Computed values

r2SCAN+U+rVV10 predicts that thallium nickel indium chloride (TlNiInCl6) in #149 has a dNN(Ni–Cl) of 2.42 Å, a dNN(In–Cl) of 2.52 Å and a dNN(Tl–Cl) of 3.15 Å.
r2SCAN+U predicts that ZnCoSi2O6 in Pbca has a dNN(Si–O) of 1.60 Å, a dNN(Co–O) of 1.99 Å and a dNN(Zn–O) of 2.04 Å.
r2SCAN+rVV10 gives CaYAgTeSe2 in #63 a dNN(Ag–Se) of 2.60 Å, a dNN(Ag–Te) of 2.75 Å, a dNN(Y–Se) of 2.89 Å and a dNN(Ca–Se) of 3.09 Å.
r2SCAN meta-GGA predicts that Ti6Nb2Pd intermetallic in #2 has a NN Nb–Nb separation of 2.64 Å, a dNN(Ti–Pd) of 2.67 Å and a dNN(Ti–Nb) of 2.73 Å.
r2SCAN meta-GGA predicts that TiPd5Cu2 intermetallic in #139 has a dNN(Pd–Cu) of 2.61 Å, a NN Pd–Pd separation of 2.72 Å and a dNN(Ti–Pd) of 2.72 Å.
r2SCAN+rVV10 gives Sr5N2S2 in #12 a dNN(Sr–N) of 2.49 Å and a dNN(Sr–S) of 2.95 Å.
r2SCAN meta-GGA predicts that Mg3AgAu2 intermetallic in #123 has a dNN(Mg–Au) of 2.82 Å and a dNN(Mg–Ag) of 2.87 Å.
r2SCAN+rVV10 predicts that Cs2AgSbI6 in #225 has a dNN(Ag–I) of 2.95 Å, a dNN(Sb–I) of 3.00 Å and a dNN(Cs–I) of 4.21 Å.